DFT results

- Bi₂OSBr₂ (P-4m2): rev-vdW-DF2 computed min. direct gap 1.562 eV